Simulation summary

At the r2SCAN+SOC level, p-type carriers in O5 Si1 W1 (C2/c, No. 15) shows a maximum PF/τ at 300 K of 17 ×10¹⁰ W/(m K² s), a maximum PF/τ at 600 K of 29 ×10¹⁰ W/(m K² s) and a maximum PF/τ at 900 K of 35 ×10¹⁰ W/(m K² s).

At the r2SCAN+SOC level, conduction electrons in S2 Sc1 Tl1 (P6₃/mmc, No. 194) (remark: The undoped crystal's own electrons and holes change the coefficient by 10 μV/K or more up to 10¹⁸ per cm³ at 900 K, and the second set's often at heavier doping and lower temperature too. Those values hang on the gap, and on giving electrons and holes the same relaxation time. r2SCAN usually makes a gap too narrow. HSE06 gives these bands a gap of 1.27 eV) shows a maximum PF/τ at 300 K of 21 ×10¹⁰ W/(m K² s), a maximum PF/τ at 600 K of 42 ×10¹⁰ W/(m K² s) and a maximum PF/τ at 900 K of 59 ×10¹⁰ W/(m K² s).